formula, system, functional, remark, enthalpy change from the free reactants at 298 K [kJ/mol]
reactant complex for gas-phase abstraction from MoF5 by atomic hydrogen to give MoF4 and HF, in the S = 1 spin state, PW6B95-D3(BJ)//ωB97X-D3(BJ), not checked against measurements, 0.6